N on O's site in amorphous InGaZnO4, at an O site originally bonded to In at 2.06 Å, Zn at 2.16 Å, In at 2.21 Å, In at 2.24 Å | HSE06 (relaxed in HSE06) (remark: a learned potential made the glass; not checked against measurements, and a related check on crystals missed; the RPA puts such levels lower in energy; one site in one model; includes a lasting rearrangement of the glass) | (1+/1−) level's depth below the conduction band minimum 1.36 eV